DFT results

RbAlSiO4 (Pna21), at 300 K; DFT (r2SCAN); median speed (heat carriers along the worst direction): 1.5 km/s
Ba2Sr3Mg2 (Cmmm); DFT (r2SCAN); states at the Fermi level: 0.69 per eV per atom